Computed values

crystal & symmetry & case & theory & remark & result & lab value \\
\hline
CaTa11N12 & R32, no. 155 & - & DFT (r2SCAN) & - & mass density 13.87 g/cm^3; energy relative to the most stable decomposition products 154 meV/atom; cohesive energy (E_coh) 7.35 eV per atom; Fermi-level density of states 0.08 per eV per atom & - \\
Cu & Fm-3m & (311) surface & r2SCAN+rVV10 & - & specific surface energy 2.15 J/m^2 & Cu (Fm-3m): mean surface energy 1.65 J/m² \\
Sb2SiSe4 & R-3m, no. 166 & - & the study of doping limits (r2SCAN+rVV10, against HSE06's band edges) & - & p-type pinning energy relative to the VBM 1.04 eV & - \\
FeCo7 & Fm-3m, no. 225 & - & DFT (r2SCAN) & - & bulk modulus B0 205 GPa & - \\
(110) Heusler LiAg2Sn surface & Fm-3m, no. 225 & - & DFT (r2SCAN) & - & specific surface energy 0.69 J/m^2 & - \\
CoCd4Zn3Sn8Sb16 & I-4, no. 82 & - & r2SCAN+rVV10 & the magnetic order is undecided & total magnetic moment per atom 0.09 μ_B/atom & - \\
CuSc17Ir6O36 & P1 & - & hybrid DFT (HSE06) & - & theoretical VBM–CBM gap 1.06 eV & - \\
Li4OBr2 & I4/mmm & - & hybrid DFT (HSE06) & - & theoretical VBM–CBM gap 6.09 eV & - \\
YAg2 & I4/mmm & - & r2SCAN+rVV10 & - & bulk modulus B0 87 GPa & - \\
BaCe2EuO6 & Pmn21, no. 31 & - & hybrid DFT (HSE06) & - & theoretical smallest direct gap 1.46 eV; mass density 6.79 g/cm^3; energy relative to the most stable decomposition products 56 meV/atom & - \\
In2TeSe & P-6m2, no. 187 & interstitial In (In_i) & a hydrogen-like model (on r2SCAN+rVV10's band mass) & a hydrogen-like estimate & HSE06 donor charge transition level below the conduction band minimum 0.02 eV; ionisation energy of the defect's deepest level with respect to the nearer band edge (HSE06) 0.02 eV & - \\
RuGe & P213, no. 198 & - & HSE06+D3 & - & mean atomic volume 13.5 Å3/atom & - \\
(105) MgCdGe2P4 surface & I-4, no. 82 & - & DFT (r2SCAN) & may be polar & specific surface energy 0.89 J/m^2 & - \\
(02-3) Gd8Al7SiO24 surface & P-1, no. 2 & - & DFT (r2SCAN) & - & specific surface energy 1.45 J/m^2 & - \\
ZrVO4 & P2/c, no. 13 & - & r2SCAN+rVV10 & - & mean atomic volume 10.3 Å3/atom & - \\
ScNbCN & R3m, no. 160 & - & DFT (r2SCAN) & - & E_f -1.27 eV per atom & - \\
AgIn5O8 & F-43m, no. 216 & - & r2SCAN+rVV10 & - & mass density 6.99 g/cm^3; energy relative to the most stable decomposition products 116 meV/atom; cohesive energy (E_coh) 4.41 eV per atom; Fermi-level density of states 0.14 per eV per atom & - \\
La2Ti2O7 & P21, no. 4 & Ti-site vanadium & the study of a defect (r2SCAN, against HSE06's band edges) & - & formation energy of the defect with the Fermi level at mid-gap, under growth conditions that favour it -0.38 eV & - \\
TiIrSi & Pnma & dilute Ca solute & DFT (r2SCAN) & - & enthalpy of dissolution per Ca atom -0.15 eV; E_sol(Ca) at the solubility limit 1.12 eV; misfit volume of Ca 8.4 Å3 & - \\
Li4Cr2Ti3V3O16 & P1, no. 1 & - & r2SCAN+U & - & mean atomic volume 10.3 Å3/atom & - \\
Hf4RuCu & P4/mmm, no. 123 & - & DFT (r2SCAN) & - & mean atomic volume 18.6 Å3/atom & - \\
(106) beta-TeO2 surface & Pbca, no. 61 & - & r2SCAN+D4 & - & specific surface energy 0.31 J/m^2 & - \\
(100) defect chalcopyrite HgGa2Se4 surface & I-4, no. 82 & - & r2SCAN+rVV10 & about 0.3 eV less on a face of like energy & E_vac − E_CBM (semilocal DFT) 5.15 eV; ionisation energy I at the semilocal level 6.45 eV & - \\
CaSmAlO4 & I4mm, no. 107 & - & r2SCAN+rVV10 & 4f moments left out & total magnetic moment per atom 0.00 μ_B/atom & - \\
(110) Li2AgSn surface & F-43m, no. 216 & - & DFT (r2SCAN) & - & molecular CO2 adsorption energy (DFT, r2SCAN) -1.58 eV & - \\
Ba3In2O5Te & P4/mmm, no. 123 & - & hybrid DFT (HSE06) & - & theoretical smallest direct gap 0.69 eV; theoretical band gap including spin-orbit coupling 0.40 eV; mass density 6.51 g/cm^3; energy relative to the most stable decomposition products 1 meV/atom & - \\
Mg8Hg7PbSi16As32 & I-4, no. 82 & - & HSEsol & - & theoretical band gap including spin-orbit coupling 0.54 eV; mass density 5.17 g/cm^3; energy relative to the most stable decomposition products 17 meV/atom & - \\
BaSrZr2O6 & P4/mmm & - & hybrid DFT (HSE06) & - & total magnetic moment per atom 0.00 μ_B/atom & - \\
AcAu3Ge & I4mm, no. 107 & - & DFT (r2SCAN) & - & mean atomic volume 22.6 Å3/atom & - \\
Cu2HgGeTe2S2 & C2, no. 5 & - & r2SCAN+rVV10 & - & total magnetic moment per atom 0.00 μ_B/atom & - \\
BaSc2Te4 & Pnma, no. 62 & - & the Wannier-Mott model (on r2SCAN's masses and permittivity) & by the Wannier-Mott model & theoretical electron–hole binding energy counted in the optical gap E_opt 0.03 eV & - \\
Er5P4Se & Immm & - & DFT (r2SCAN) & - & rigidity modulus 68 GPa; E 165 GPa & - \\